## HF-mediated Sn–O bond scission in aqueous Sn(OH)₃-OSn(OH)₂CH₃ (a molecular model of a tin-oxo photoresist), with 3 extra explicit water molecules and 1 M etchant, route where the new group first attaches to the metal
ωB97M-V/SMD//B3LYP-D4 results
remark: this method missed its lab check; the change with temperature is unreliable; rough, as its top isn't a saddle; the metal has fewer neighbors than in many solids, so may react far more easily than its film; the metal may hold too few waters; ωB97M-V's barriers on metals are below measured ones; forms with a further bridge, which can be much lower, were left out
free energy of activation ΔG_act (80 °C, max. rise from reactants or any prior minimum): 38.3 kJ mol⁻¹
log10 of the pseudo-first-order Eyring rate constant per bond in s⁻¹ at 80 °C and 1 mol/L etchant: 7.2

## aqueous-phase reaction of HF with Si(OH)₃-SiH₃ (Si cluster model) that breaks the Si-Si bond, extra explicit waters: 2, etchant: 1 M, mechanism: associative
ωB97M-V/SMD//B3LYP-D4 results
remark: this method missed its lab check; the change with temperature is unreliable
free energy of activation ΔG_act (80 °C, max. rise from reactants or any prior minimum): 93.1 kJ mol⁻¹
log10 of the pseudo-first-order Eyring rate constant per bond in s⁻¹ at 80 °C and 1 mol/L etchant: -0.9

## the aqueous cleavage of the Si-H bond of Si(OSiH3)2(SiH3)-H (a cluster model of silicon's native oxide) by water, 3 further explicit waters, in pure water, associative path
ωB97M-V/SMD//B3LYP-D4 results
remark: this method missed its lab check; the change with temperature is unreliable
free energy of activation ΔG_act (80 °C, max. rise from reactants or any prior minimum): 106.4 kJ mol⁻¹
base-10 logarithm of the per-bond Eyring rate (s⁻¹) in neat water at 80 °C: -2.9
free energy of activation ΔG_act (160 °C, max. rise from reactants or any prior minimum): 122.0 kJ mol⁻¹
base-10 logarithm of the per-bond Eyring rate (s⁻¹) in neat water at 160 °C: -1.8

## cleavage by HF₂⁻ in water of the Si–N bond of a corner Si(OH)-NH unit in the silicon nitride cage cluster Si₄(NH)₆ with its remaining corners capped by H, adduct-free direct pathway, 1 M etchant, 3 added explicit waters
ωB97M-V/SMD//B3LYP-D4 results
remark: this method missed its lab check; the change with temperature is unreliable; ωB97M-V's Si-N barriers are far below those from measured etch rates
free energy of activation ΔG_act (80 °C, max. rise from reactants or any prior minimum): 48.4 kJ mol⁻¹
log10 of the pseudo-first-order Eyring rate constant per bond in s⁻¹ at 80 °C and 1 mol/L etchant: 5.7

## the aqueous cleavage of the Si-C bond of Si(OH)3-CH2SiH3 (a cluster model of SiC or SiCO) by H3PO4, 3 further explicit waters, etchant at 1 mol/L, dissociative path
ωB97M-V/SMD//B3LYP-D4 results
remark: this method missed its lab check; the change with temperature is unreliable
free energy of activation ΔG_act (80 °C, max. rise from reactants or any prior minimum): 158.9 kJ mol⁻¹
log10 of the pseudo-first-order Eyring rate constant per bond in s⁻¹ at 80 °C and 1 mol/L etchant: -10.6
free energy of activation ΔG_act (160 °C, max. rise from reactants or any prior minimum): 175.4 kJ mol⁻¹
log10 of the pseudo-first-order Eyring rate constant per bond in s⁻¹ at 160 °C and 1 mol/L etchant: -8.2

## the aqueous cleavage of the Si-F bond of Si(SiH3)3-F (a cluster model of silicon after a halogen's etch) by H3PO4, 3 further explicit waters, etchant at 1 mol/L, associative path
ωB97M-V/SMD//B3LYP-D4 results
remark: this method missed its lab check; the change with temperature is unreliable
free energy of activation ΔG_act (80 °C, max. rise from reactants or any prior minimum): 72.8 kJ mol⁻¹
log10 of the pseudo-first-order Eyring rate constant per bond in s⁻¹ at 80 °C and 1 mol/L etchant: 2.1
free energy of activation ΔG_act (160 °C, max. rise from reactants or any prior minimum): 89.5 kJ mol⁻¹
log10 of the pseudo-first-order Eyring rate constant per bond in s⁻¹ at 160 °C and 1 mol/L etchant: 2.2

## the aqueous oxidation of the Si-Si bond of Si(AsH2)(SiH3)(OH)-SiH3 (a cluster model of silicon with arsenic) by HO2⁻, 3 further explicit waters, etchant at 1 mol/L, multistep oxidation
ωB97M-V/SMD//B3LYP-D4 results
remark: this method missed its lab check; the change with temperature is unreliable
free energy of activation ΔG_act (80 °C, max. rise from reactants or any prior minimum): 31.7 kJ mol⁻¹
log10 of the pseudo-first-order Eyring rate constant per bond in s⁻¹ at 80 °C and 1 mol/L etchant: 8.2

## aqueous cleavage of the Si-Si bond of Si(OH)-Si under the dimer of a nine-atom cage cut from Si(100) and capped with H (a cluster model of silicon) by F⁻, extra explicit waters: 3, etchant: 1 M, mechanism: associative
ωB97M-V/SMD//B3LYP-D4 results
remark: this method missed its lab check; the change with temperature is unreliable
free energy of activation ΔG_act (80 °C, max. rise from reactants or any prior minimum): 59.7 kJ mol⁻¹
log10 of the pseudo-first-order Eyring rate constant per bond in s⁻¹ at 80 °C and 1 mol/L etchant: 4.0

## the aqueous cleavage of the Si-N bond of Si(OH)3-NH2 (a cluster model of silicon nitride) by HCl, 3 further explicit waters, etchant at 1 mol/L, its parts already together, associative path
ωB97M-V/SMD//B3LYP-D4 results
remark: this method missed its lab check; the change with temperature is unreliable; ωB97M-V's Si-N barriers are far below those from measured etch rates
free energy of activation ΔG_act (80 °C, max. rise from reactants or any prior minimum): 41.8 kJ mol⁻¹
log10 of the pseudo-first-order Eyring rate constant per bond in s⁻¹ at 80 °C and 1 mol/L preassociated etchant: 6.7

## aqueous cleavage of the Si-O bond of SiF2-O in the ring SiF2O(SiH2O)4 (a cluster model of SiO2) by water (helped by H3PO4), extra explicit waters: 3, etchant: 1 M, mechanism: associative
ωB97M-V/SMD//B3LYP-D4 results
remark: this method missed its lab check; the change with temperature is unreliable
free energy of activation ΔG_act (80 °C, max. rise from reactants or any prior minimum): 73.3 kJ mol⁻¹
log10 of the pseudo-first-order Eyring rate constant per bond in s⁻¹ at 80 °C and 1 mol/L etchant: 2.0
free energy of activation ΔG_act (160 °C, max. rise from reactants or any prior minimum): 92.3 kJ mol⁻¹
log10 of the pseudo-first-order Eyring rate constant per bond in s⁻¹ at 160 °C and 1 mol/L etchant: 1.8

## aqueous cleavage of the Si-O bond of Si(OSi(OH)3)(OH)2-OSi(OH)3 (a cluster model of SiO2) by water, in neat water with 3 additional explicit waters, associative route
ωB97M-V/SMD//B3LYP-D4 results
remark: this method missed its lab check; the change with temperature is unreliable
free energy of activation ΔG_act (80 °C, max. rise from reactants or any prior minimum): 88.5 kJ mol⁻¹
base-10 logarithm of the per-bond Eyring rate (s⁻¹) in neat water at 80 °C: -0.2
free energy of activation ΔG_act (160 °C, max. rise from reactants or any prior minimum): 105.5 kJ mol⁻¹
base-10 logarithm of the per-bond Eyring rate (s⁻¹) in neat water at 160 °C: 0.2

## the aqueous cleavage of the Si-N bond of Si(NH2)2F-NHSiH3 (a cluster model of silicon nitride) by HF, no further explicit waters, etchant at 1 mol/L, associative path
ωB97M-V/SMD//B3LYP-D4 results
remark: this method missed its lab check; the change with temperature is unreliable; probably overstates the barrier, as another protonated group would leave first; ωB97M-V's Si-N barriers are far below those from measured etch rates
effective activation Gibbs energy at 80 °C (maximum rise above the lowest preceding minimum, reactants and off-path minima included): 125.8 kJ mol⁻¹
log10 of the pseudo-first-order Eyring rate constant per bond in s⁻¹ at 80 °C and 1 mol/L etchant: -5.7

## aqueous cleavage of the Si-N bond of Si(SiH3)2(NH2)-NHSiH3 (a cluster model of silicon-rich nitride) by acid hydrolysis with H3O⁺, extra explicit waters: 3, etchant: 1 M, mechanism: associative
ωB97M-V/SMD//B3LYP-D4 results
remark: this method missed its lab check; the change with temperature is unreliable; ωB97M-V's Si-N barriers are far below those from measured etch rates
free energy of activation ΔG_act (80 °C, max. rise from reactants or any prior minimum): 35.4 kJ mol⁻¹
log10 of the pseudo-first-order Eyring rate constant per bond in s⁻¹ at 80 °C and 1 mol/L etchant: 7.6
free energy of activation ΔG_act (160 °C, max. rise from reactants or any prior minimum): 52.5 kJ mol⁻¹
log10 of the pseudo-first-order Eyring rate constant per bond in s⁻¹ at 160 °C and 1 mol/L etchant: 6.6

## aqueous cleavage of the Si-Cl bond of Si(OSiH3)2(OH)-Cl (a cluster model of SiO2 with leftover Cl) by acid hydrolysis with H3O⁺, extra explicit waters: 3, etchant: 1 M, mechanism: associative
ωB97M-V/SMD//B3LYP-D4 results
remark: this method missed its lab check; the change with temperature is unreliable; probably too high, as the hydronium must stay beside the bond
free energy of activation ΔG_act (80 °C, max. rise from reactants or any prior minimum): 82.1 kJ mol⁻¹
log10 of the pseudo-first-order Eyring rate constant per bond in s⁻¹ at 80 °C and 1 mol/L etchant: 0.7
free energy of activation ΔG_act (160 °C, max. rise from reactants or any prior minimum): 100.1 kJ mol⁻¹
log10 of the pseudo-first-order Eyring rate constant per bond in s⁻¹ at 160 °C and 1 mol/L etchant: 0.9

## the aqueous cleavage of the Sc-O bond of Sc(OH)2(H2O)-OSc(OH)2(H2O) (a cluster model of Sc2O3) by water, 3 further explicit waters, in pure water, hydrolysis
ωB97M-V/SMD//B3LYP-D4 results
remark: this method missed its lab check; the change with temperature is unreliable; the metal has fewer neighbors than in many solids, so may react far more easily than its film; the metal may hold too few waters; ωB97M-V's barriers on metals are below measured ones; forms with a further bridge, which can be much lower, were left out
free energy of activation ΔG_act (80 °C, max. rise from reactants or any prior minimum): 46.7 kJ mol⁻¹
base-10 logarithm of the per-bond Eyring rate (s⁻¹) in neat water at 80 °C: 6.0
free energy of activation ΔG_act (160 °C, max. rise from reactants or any prior minimum): 48.2 kJ mol⁻¹
base-10 logarithm of the per-bond Eyring rate (s⁻¹) in neat water at 160 °C: 7.1

## aqueous Si–Si hydrolysis of the silicon model cluster Si(SiH₃)(OH)₂–SiH₃, neat H₂O, direct path not via an adduct, 3 added explicit H₂O
ωB97M-V/SMD//B3LYP-D4 results
remark: this method missed its lab check; the change with temperature is unreliable
free energy of activation ΔG_act (80 °C, max. rise from reactants or any prior minimum): 96.4 kJ mol⁻¹
base-10 logarithm of the per-bond Eyring rate (s⁻¹) in neat water at 80 °C: -1.4
free energy of activation ΔG_act (160 °C, max. rise from reactants or any prior minimum): 110.5 kJ mol⁻¹
base-10 logarithm of the per-bond Eyring rate (s⁻¹) in neat water at 160 °C: -0.4

## H₃PO₄-promoted Si–N hydrolysis of the silicon nitride model cluster Si(NH₂)F₂-NHSiH₃ in water, extra explicit waters: 3, etchant: 1 M, mechanism: associative
ωB97M-V/SMD//B3LYP-D4 results
remark: this method missed its lab check; the change with temperature is unreliable; probably overstates the barrier, as another protonated group would leave first; ωB97M-V's Si-N barriers are far below those from measured etch rates
free energy of activation ΔG_act (80 °C, max. rise from reactants or any prior minimum): 61.7 kJ mol⁻¹
log10 of the pseudo-first-order Eyring rate constant per bond in s⁻¹ at 80 °C and 1 mol/L etchant: 3.7
free energy of activation ΔG_act (160 °C, max. rise from reactants or any prior minimum): 68.3 kJ mol⁻¹
log10 of the pseudo-first-order Eyring rate constant per bond in s⁻¹ at 160 °C and 1 mol/L etchant: 4.7

## aqueous cleavage of the Si-O bond of Si(OPO(OH)2)(OSiH3)2-OSiH3 (a cluster model of SiO2) by OH⁻, extra explicit waters: 3, etchant: 1 M, mechanism: associative
ωB97M-V/SMD//B3LYP-D4 results
remark: this method missed its lab check; the change with temperature is unreliable
free energy of activation ΔG_act (80 °C, max. rise from reactants or any prior minimum): 46.6 kJ mol⁻¹
log10 of the pseudo-first-order Eyring rate constant per bond in s⁻¹ at 80 °C and 1 mol/L etchant: 6.0

## the aqueous cleavage of the In-O bond of In(OH)2(H2O)-OZn(OH)(H2O)2 (a cluster model of an oxide of In, Ga, Zn or Sn, such as IGZO or ITO) by HF2⁻, 3 further explicit waters, etchant at 1 mol/L, a path on which the metal first binds the new group
ωB97M-V/SMD//B3LYP-D4 results
remark: this method missed its lab check; the change with temperature is unreliable; the metal has fewer neighbors than in many solids, so may react far more easily than its film; the metal may hold too few waters; ωB97M-V's barriers on metals are below measured ones; forms with a further bridge, which can be much lower, were left out
free energy of activation ΔG_act (80 °C, max. rise from reactants or any prior minimum): 35.8 kJ mol⁻¹
log10 of the pseudo-first-order Eyring rate constant per bond in s⁻¹ at 80 °C and 1 mol/L etchant: 7.6

## the aqueous oxidation of the Ge-Si bond of GeH2(SiH3)-SiH3 (a cluster model of SiGe) by HO2⁻, 1 further explicit water, etchant at 1 mol/L, multistep oxidation
ωB97M-V/SMD//B3LYP-D4 results
remark: this method missed its lab check; the change with temperature is unreliable; with so few waters the separated reactants lie too high, so the etchant seems too reactive; ωB97M-V's barriers for Ge and SiGe are far above those from measured etch rates
free energy of activation ΔG_act (80 °C, max. rise from reactants or any prior minimum): 42.2 kJ mol⁻¹
log10 of the pseudo-first-order Eyring rate constant per bond in s⁻¹ at 80 °C and 1 mol/L etchant: 6.6

## Si(OH)₂F–CH₃ + OH⁻(aq) (Si–C cleavage, low-k SiCOH cluster model), extra explicit waters: 3, etchant: 1 M, mechanism: associative
ωB97M-V/SMD//B3LYP-D4 results
remark: this method missed its lab check; the change with temperature is unreliable
free energy of activation ΔG_act (80 °C, max. rise from reactants or any prior minimum): 136.2 kJ mol⁻¹
log10 of the pseudo-first-order Eyring rate constant per bond in s⁻¹ at 80 °C and 1 mol/L etchant: -7.3

## Si–C bond-breaking reaction in NH₃-assisted aqueous hydrolysis of a low-k organosilicate, modeled by the Si(OH)₃-CH₃ cluster, extra explicit waters: 3, etchant: 1 M, mechanism: associative
ωB97M-V/SMD//B3LYP-D4 results
remark: this method missed its lab check; the change with temperature is unreliable
free energy of activation ΔG_act (80 °C, max. rise from reactants or any prior minimum): 173.4 kJ mol⁻¹
log10 of the pseudo-first-order Eyring rate constant per bond in s⁻¹ at 80 °C and 1 mol/L etchant: -12.8

## Si-Si bond oxidation in an aqueous medium with HO₂⁻ as the oxidant (silicon represented by a SiH₂(OH)-Si(OH)₃ cluster), 3 additional explicit water molecules, 1 M etchant, stepwise oxidation
ωB97M-V/SMD//B3LYP-D4 results
remark: this method missed its lab check; the change with temperature is unreliable
free energy of activation ΔG_act (80 °C, max. rise from reactants or any prior minimum): 33.2 kJ mol⁻¹
log10 of the pseudo-first-order Eyring rate constant per bond in s⁻¹ at 80 °C and 1 mol/L etchant: 8.0

## Ge-O bond-breaking step in wet etching of GeO₂ (modeled by the Ge(OH)₃-OGe(OH)₃ cluster) by liquid water, in neat water with 3 additional explicit waters, associative route
ωB97M-V/SMD//B3LYP-D4 results
remark: this method missed its lab check; the change with temperature is unreliable
free energy of activation ΔG_act (80 °C, max. rise from reactants or any prior minimum): 61.0 kJ mol⁻¹
base-10 logarithm of the per-bond Eyring rate (s⁻¹) in neat water at 80 °C: 3.8
free energy of activation ΔG_act (160 °C, max. rise from reactants or any prior minimum): 78.3 kJ mol⁻¹
base-10 logarithm of the per-bond Eyring rate (s⁻¹) in neat water at 160 °C: 3.5

## the aqueous cleavage of the Si-H bond of Si(SiH3)2(OH)-H (a cluster model of silicon) by water, 3 further explicit waters, in pure water, associative path
ωB97M-V/SMD//B3LYP-D4 results
remark: this method missed its lab check; the change with temperature is unreliable
free energy of activation ΔG_act (80 °C, max. rise from reactants or any prior minimum): 108.7 kJ mol⁻¹
base-10 logarithm of the per-bond Eyring rate (s⁻¹) in neat water at 80 °C: -3.2
free energy of activation ΔG_act (160 °C, max. rise from reactants or any prior minimum): 122.1 kJ mol⁻¹
base-10 logarithm of the per-bond Eyring rate (s⁻¹) in neat water at 160 °C: -1.8

## the aqueous cleavage of the Zr-O bond of Zr(OH)3-OSi(OH)3 (a cluster model of a silicate of Zr) by water, 3 further explicit waters, in pure water, hydrolysis
ωB97M-V/SMD//B3LYP-D4 results
remark: this method missed its lab check; the change with temperature is unreliable; the metal has fewer neighbors than in many solids, so may react far more easily than its film; the metal may hold too few waters; ωB97M-V's barriers on metals are below measured ones; forms with a further bridge, which can be much lower, were left out
free energy of activation ΔG_act (80 °C, max. rise from reactants or any prior minimum): 56.2 kJ mol⁻¹
base-10 logarithm of the per-bond Eyring rate (s⁻¹) in neat water at 80 °C: 4.6
free energy of activation ΔG_act (160 °C, max. rise from reactants or any prior minimum): 58.7 kJ mol⁻¹
base-10 logarithm of the per-bond Eyring rate (s⁻¹) in neat water at 160 °C: 5.9